Computed values

Calculations on Pd4GeSe8 [R-3m, #166] with r2SCAN yield a N_4d(EF) of Pd in states/(eV·Pd atom) of 0.40, a N_4s(EF) of Ge in states/(eV·Ge atom) of 0.15, a N_4p(EF) of Ge in states/(eV·Ge atom) of 0.26 and a N_4p(EF) of Se in states/(eV·Se atom) of 0.38.
With r2SCAN+rVV10, we obtain for the rubidium cerium titanium sulfide Rb2Ce2TiS6 [C2/m, #12] a magnetisation μ0M of 0.074 T and a spin polarization of the density of states at the Fermi level of 100 %.
Calculations on Cs2LiAsI6 [Fm-3m, #225] with r2SCAN+rVV10 yield an energy separation between the two highest valence bands of 0.00 eV.
Calculations on intermetallic Ba2AgAu4Zn3 [P-4m2, #115] with r2SCAN yield a barium electric field gradient (Vzz) of -0.89 ×10²¹ V/m², an EFG asymmetry parameter η at the Ba site of 0.38, a magnitude of CQ(Ba) of 5.07 MHz, a highest zero-field quadrupole resonance frequency of the Ba nuclei of 2.60 MHz, a silver electric field gradient (Vzz) of 4.68 ×10²¹ V/m² and an EFG asymmetry parameter η at the Ag site of 0.00.